Calculated properties

3C-SiC [F-43m], V on C's site, charge +1, 2 unpaired electrons, V relaxed off the site, like an interstitial beside a vacancy; hybrid DFT (HSE06); d(V–C) for the 2 closest C neighboring V or its starting site: 2.13 Å; spring constant for stretching between vanadium and each of the 2 closest carbon atoms adjacent to it or to its initial position: 6.1 eV/Å²; 3rd shortest V–C distance, counting neighbors of V and of its unrelaxed position: 2.17 Å; k<sub>stretch</sub>(V–C) for the 3rd closest C to V among those adjacent to it or to its initial site: 6.0 eV/Å²; minimum vanadium–silicon separation within the combined coordination environment of V and its starting site: 2.21 Å; longitudinal spring constant between vanadium and its nearest silicon atom among the neighbors of its relaxed and initial positions: 14.6 eV/Å²